Simulation summary

Crystal, Space group, Method, Calculated energy gap [eV]
TiHfS3Se, "P3m1, trigonal", PBE+D3(BJ), 0.0